Calculated properties

Formula; Method; Cell volume per atom [Å³/atom]
D022 TiAl3; PBEsol; 15.6